First-principles data

## sapphire (Al2O3), C–Cl defect pair (C_O–Cl_O), charge 0, spin 1/2, about C1 symmetry, nucleus: Al with 5 O at 1.78 to 2.03 Å and 1 Cl at 2.28 Å, 4.86 Å from the atom with the most spin
DD-PBE0 on HSE06 geometries results
remark: the sign means little, as η is near 1
quadrupole coupling eQVzz/h of ²⁷Al: 5.08 MHz